Co₈Mn [I4/mmm, No. 139] / r2SCAN / net transport spin polarization along the majority-spin direction: 71 % / lowest Drude plasma frequency in any crystal direction: 6.14 eV / max. eigenvalue of the ωp tensor: 6.49 eV / ρλ figure of merit: 9.0 10⁻¹⁶ Ω m² / resistivity–mean free path product along the most favorable axis: 6.9 10⁻¹⁶ Ω m² / ρ0λ along the worst transport axis: 10.7 10⁻¹⁶ Ω m²
Cr3Si-type triniobium aluminide, (1 1 0) face / r²SCAN+rVV10 / surface energy σ: 2.66 J m-2
SrB2O4 [Pbcn] / an optimally tuned hybrid with spin-orbit coupling / computed electronic band gap: 8.78 eV
La3AsN2 [Pmmn] / HSE06 / computed smallest valence-to-conduction band separation at the same k-point: 0.84 eV / computed band gap with SOC: 0.83 eV
Ni₂SbSe₂ [P6₃/mmc, No. 194] / r²SCAN+rVV10 / formation energy per atom: -0.32 eV per atom
Cu2MoO4 [Fddd], Zr on Mo's site / the study of a defect (r²SCAN, against HSE06's band edges, with one trapped carrier's self-interaction removed) / defect formation energy E_f (EF at midgap, most favorable chemical potentials): 2.67 eV
Zn₂MgTe₃ [Cc, No. 9] / r²SCAN+rVV10 / splitting between the lowest and next conduction bands at the conduction band minimum: 0.44 eV / smallest energy separation to the next band among states near the valence band maximum: 0.00 eV / smallest principal effective mass of holes: 0.49 m_e / maximum eigenvalue of the hole effective-mass tensor: 0.74 m_e / absolute VBM offset between spin channels: 0.00 eV / energy separation to the next band at the valence band maximum: 0.02 eV
La₂CaTe₃ [P3̄m1, No. 164] / r²SCAN+rVV10 / total magnetic moment per atom: 0.00 Bohr magnetons per atom
Sm3SbO3 [C2/m] / r²SCAN+rVV10 / mass per unit volume: 7.42 g cm⁻³ / energy relative to the most stable decomposition products: 16 meV per atom
InZn₂CuSe₄ [I4̄2m, No. 121] / r²SCANh / computed electronic band gap: 1.38 eV
Ti₅MgN₆ [C2/m, No. 12], (1 0 1̄) face / r2SCAN / surface energy σ: 1.44 J m-2
cadmium metagermanate ilmenite [R3̄, No. 148], (0001) face / r2SCAN / semi-local DFT electron affinity (EA): 3.46 eV / ionisation potential from a semi-local functional: 5.79 eV
Sc3InS [Pnma], (010) surface / r2SCAN / NH₃ adsorption energy ΔE_ads in the molecular state from r2SCAN: -0.98 eV
YMnSi [P4/nmm] / r²SCAN+rVV10 / volume: 19.1 A^3/atom
Sn₃PtLa₃ [Pmmn, No. 59] / r2SCAN / computed electronic band gap: 0.00 eV
Zn₇CdTe₈O₃₂ [C2, No. 5] / r²SCANh / volume: 11.3 A^3/atom
Cu₂CaO₄ [I4₁/a, No. 88], (2 1 1) face / the study of adsorption in HSE06+D4 (starting from r²SCAN's structures) / OH adsorption energy (HSE06+D4): -0.89 eV
Ba₁₆SbP₇O₂₄N₈ [Cm, No. 8] / r2SCAN / high-frequency dielectric constant ε∞ (r2SCAN): 3.66
Zn₂AgBO₄ [Pmn2₁, No. 31] / a fit to the RPA's screening (on r²SCAN's bands) / inverse range of the dielectric screening: 1.45 Å⁻¹
hexagonal perovskite barium nickelate, (101̄0) face / the study of adsorption in HSE06 (starting from r²SCAN's structures) / ΔE_ads(H₂O) at the HSE06 level: -0.84 eV / ΔE_ads(NH₃) at the HSE06 level: -0.51 eV / E_ads(H₂O) − E_ads(NH₃) (HSE06): -0.33 eV
Si₇C [P4̄3m, No. 215] / B3LYP / total magnetic moment per atom: 0.00 Bohr magnetons per atom
wolframite-type iron tungstate / r²SCAN+rVV10 / formation energy per atom: -2.09 eV per atom; vs measured: formation enthalpy = -276 kcal/mol (298 K)
Ca16Ge15O46(CO2) [P-1], (001) surface / r2SCAN (remark: perhaps lowered by a distortion) / surface energy σ: 0.97 J m-2
ScSe₂ [C2/m, No. 12], (2 0 1̄) face / r2SCAN / IP: 5.50 eV